{"compound": "Ba2B10O17", "space_group": "P-1, no. 2", "method": "optB86b-vdW", "calculated least direct gap [eV]": 5.84}
{"compound": "zincospiroffite (Zn2Te3O8)", "method": "HSE06+D3", "remark": "of the electrons alone, at long wavelengths", "refractive index": 1.97, "birefringence": 0.229}